First-principles data

Within r2SCAN+rVV10, rutile IrO₂ (101) on a hexagonal CaAgAs (101̄0) substrate (remark: this method failed a lab check: work of separation) is found to have a work of separation of 2.03 J m-2.

Fm-3m CoSi2(111) on Pm-3m PrMg(111) was studied in r2SCAN+rVV10, where its work of separation equals 3.06 J m-2, its shortest film–substrate distance equals 2.62 Å and its work function of CoSi₂ minus that of PrMg equals 2.70 eV.

P4/nmm NdOCl(001) on I-42d CaGeN2(001) was studied in r2SCAN+rVV10, where its work of separation equals 0.52 J m-2, its shortest film–substrate distance equals 2.75 Å and its potential step due to the interface dipole equals 0.75 eV.

Within r2SCAN with HSE06 band edges, a LaGa₂/InAlP₂ (110) stack (remark: this method failed its lab check) is found to have a barrier height ΦBn of 0.95 eV and a barrier height ΦBp of 1.29 eV.

amorphous Si0.6Al0.4O1.8 on monolayer MoSe2 was studied in r2SCAN with hybrid band edges (remark: a learned potential made the glass; this method failed its lab check), where its conduction band offset (Si₀.₆Al₀.₄O₁.₈ relative to MoSe₂) equals 2.117 eV and its valence band offset (barrier for holes) equals 4.793 eV.

PtSi on Si(111), with segregated Y was studied in r2SCAN meta-GGA, where its interface energy E_int equals 0.21 J m-2.

Within r2SCAN+rVV10, hexagonal Sc₅Si₃ (0001) on a cubic TiW (111) [bcc (111)] substrate is found to have a work of separation of 4.35 J m-2, a shortest film–substrate distance of 2.52 Å and a work function of Sc₅Si₃ minus that of TiW of -0.25 eV.

Within r2SCAN meta-GGA, a Ca/InAlP₂ (001) stack is found to have an interface energy E_int of -2.59 J m-2.

Within r2SCAN+rVV10, half-Heusler VFeSb (110) on an orthorhombic Zn₂SnO₄ (001) [spinel (100)] substrate is found to have a work of separation of 1.86 J m-2 and a shortest film–substrate distance of 1.76 Å.

4H-SiC with an amorphous BeO₀.₆₁N₀.₂₆ overlayer was studied in dielectric-dependent PBE0 (remark: a learned potential made the glass), where its computed band gap of the dielectric equals 6.585 eV.

Within HSE06 hybrid DFT, the chalcopyrite AgGaTe₂ (110)/chalcopyrite CuInTe₂ (110) heterointerface (remark: not checked against measurements) is found to have a ΔEv (AgGaTe₂ relative to CuInTe₂) of -0.19 eV and a ΔEc (AgGaTe₂ relative to CuInTe₂) of 0.04 eV.

Within r2SCAN with HSE06 band edges, a NiP₃/InAlAs₂ (110) stack (remark: this method failed its lab check) is found to have a barrier height ΦBn of 0.70 eV and a barrier height ΦBp of 0.66 eV.

Within r2SCAN meta-GGA, beryllium sitting on aluminum or gallium sites where the Al₀.₂₅Ga₀.₇₅As layer meets the underlying GaAs(001) (impurity sheet density 1.56×10¹⁴ cm⁻²) is found to have an E(solute at interface) − E(solute in bulk GaAs) of 0.03 eV, an E(solute at interface) − E(solute in bulk Al₀.₂₅Ga₀.₇₅As) of -0.05 eV and a ΔE for solute transfer (bulk GaAs → bulk Al₀.₂₅Ga₀.₇₅As) of 0.08 eV.

Within r2SCAN meta-GGA, ScB12 on 6H-SiC(0001) is found to have an interface energy E_int of 1.44 J m-2.

Within r2SCAN with HSE06 band edges, a VPt₃/SiGe (001) stack (remark: this method failed its lab check) is found to have a barrier height ΦBn of 0.69 eV and a barrier height ΦBp of 0.35 eV.

fcc Pd (111) on a β-TeO₃ (0001) substrate was studied in r2SCAN+rVV10, where its shortest film–substrate distance equals 1.97 Å and its potential step due to the interface dipole equals -2.79 eV.

Within r2SCAN+rVV10 with HSE06 band edges, the monoclinic Ga₂Se₃ (010)/cubic ZnSe (110) heterointerface is found to have a ΔEv (Ga₂Se₃ relative to ZnSe) of -0.08 eV and a ΔEc (Ga₂Se₃ relative to ZnSe) of -0.36 eV.

rhombohedral InSe (0001) on a cubic GeTe (111) substrate was studied in r2SCAN+rVV10, where its work of separation equals 0.36 J m-2, its shortest film–substrate distance equals 3.29 Å and its potential step due to the interface dipole equals 0.12 eV.

GaAs with an amorphous Hf₀.₈Al₀.₂O₁.₉ overlayer was studied in dielectric-dependent PBE0 (remark: a learned potential made the glass; this method failed its lab check), where its computed band gap of the dielectric equals 6.390 eV.

the crystalline Zr₃WN₄/amorphous ZrO₂ interface was studied in r2SCAN meta-GGA (remark: a learned potential made the glass), where its vacuum work function of the electrode cleaved from the insulator equals 2.684 eV and its ideal work of separation with unrelaxed surfaces equals 2.685 J m-2.

Within r2SCAN+rVV10, cubic AlAs (110) on a half-Heusler HoNiSb (110) substrate is found to have a work of separation of 1.39 J m-2, a shortest film–substrate distance of 2.37 Å and a potential step due to the interface dipole of 0.92 eV.

an α-FeSi₂/H-terminated diamond (001) stack was studied in r2SCAN meta-GGA, where its interface energy E_int equals 3.16 J m-2.

Pnma YF3(010) on P-4m2 Ga2AsP(112) [zincblende (110)] was studied in r2SCAN+rVV10, where its work of separation equals 0.31 J m-2, its shortest film–substrate distance equals 1.93 Å and its potential step due to the interface dipole equals -0.33 eV.

orthorhombic Pd₃S (110) on a rhombohedral TiNb₃O₆ (101̄1) substrate was studied in r2SCAN+rVV10 (remark: this method failed a lab check: work of separation), where its work of separation equals 1.18 J m-2.

HfSn on AlGaAs2(110) was studied in r2SCAN meta-GGA, where its interface energy E_int equals 0.36 J m-2.

Within r2SCAN+rVV10, CuAu(101) on Y2O3(110) (bixbyite structure) is found to have a vertical distance across the interface of 2.29 Å.

Within r2SCAN+rVV10, tetragonal BaNb₇O₉ (001) on a wurtz-stannite Cu₂HgSiSe₄ (010) substrate (remark: this method failed a lab check: work of separation) is found to have a work of separation of 0.76 J m-2.

the crystalline Cr/amorphous HfO₂ interface, with 2 interfacial O atoms per nm² was studied in r2SCAN meta-GGA (remark: a learned potential made the glass; this method failed its lab check), where its effective metal work function equals 4.191 eV.

the Ce (111)/Sr-terminated SrHfO₃ (101) interface was studied in r2SCAN+rVV10 with HSE06 band edges, where its barrier height ΦBn equals 1.40 eV.

an interfacial Te_Ge or Te_Si defect in the Si₀.₅Ge₀.₅/Si(110) heterostructure (impurity sheet density 1.19×10¹⁴ cm⁻²) was studied in r2SCAN meta-GGA (remark: the alloy is an ordered stand-in), where its energy at the Ge site in the second atomic layer of Si₀.₅Ge₀.₅ relative to the main interface site equals 0.02 eV, its relative energy (Ge site in bulk-like Si₀.₅Ge₀.₅ vs. main interface site) equals 0.00 eV and its relative energy (Si site in bulk-like Si₀.₅Ge₀.₅ vs. main interface site) equals 0.15 eV.

a C₄₉-TiSi₂/Si (110) stack, with B segregation was studied in r2SCAN with HSE06 band edges (remark: this method failed its lab check), where its barrier height ΦBn equals 0.56 eV and its barrier height ΦBp equals 0.56 eV.

Within r2SCAN+rVV10 with HSE06 band edges, cubic PdCu₃ (100)/cubic RuS₂ (100) (remark: this method failed a lab check: a barrier's change between two metals on one substrate) is found to have a barrier height ΦBn of 0.17 eV and a barrier height ΦBp of 1.58 eV.